{"compound": "Ti₂V₂C₃N", "space_group": "R3̄m", "system": "Sn-on-vanadium substitution (Sn_{V}), substitution level 1/8", "method": "r2SCAN+SOC", "density of states N(E) averaged over approximately EF ± 0.4 eV [states/eV per atom]": 0.425}
{"compound": "TaTi5O12", "space_group": "C2/m", "system": "neutral Ti vacancy (site 3 of 3), 36-atom cell", "method": "DFT-PBEsol", "density of states N(E) averaged over approximately EF ± 0.4 eV [states/eV per atom]": 0.347}
{"compound": "LaIrPdAs₂", "space_group": "P4/nmm", "system": "Pb-on-As substitution (PbAs) (5-fold site), substitution level 1/16", "method": "hybrid DFT (HSE06)", "remark": "doubtful: the differences between the cells may be largely numerical noise or rounding", "density of states N(E) averaged over approximately EF ± 0.4 eV [states/eV per atom]": 0.332}
{"compound": "Pd₂InSb", "space_group": "P6̄m2", "system": "Ga-on-Sb substitution (GaSb), substitution level 1/8", "method": "rMS-RPBEl", "density of states N(E) averaged over approximately EF ± 0.4 eV [states/eV per atom]": 0.448}
{"compound": "Ta7Cr6", "space_group": "R-3m", "method": "hybrid DFT (HSE06)", "density of states N(E) averaged over approximately EF ± 0.4 eV [states/eV per atom]": 0.531}
{"compound": "pyrite-type IrO₂", "method": "DFT (LDA)", "density of states N(E) averaged over approximately EF ± 0.4 eV [states/eV per atom]": 0.609}
{"compound": "Ru₃PtPd₂Si₃", "space_group": "Pm", "system": "neutral Ru-site vacancy (VRu) (next to 3 Pd, 2 Pt, 3 Ru and 5 Si), 36 atoms per supercell", "method": "rev-vdW-DF2", "density of states N(E) averaged over approximately EF ± 0.4 eV [states/eV per atom]": 0.660}
{"compound": "Ni₃Al", "space_group": "P6₃/mmc", "system": "neutral Al-on-Ni antisite (AlNi), 24 atoms per supercell", "method": "TM", "density of states N(E) averaged over approximately EF ± 0.4 eV [states/eV per atom]": 0.849, "maximum site-projected spin moment [Bohr magnetons]": 0.000}